Simulation summary

Ba1 Cu1 Ga1 [No. 187] / DFT (r2SCAN) / volume 27 A^3/atom
Gd3Cu3Sb4 [I-43d] / DFT (r2SCAN) / volume 22 A^3/atom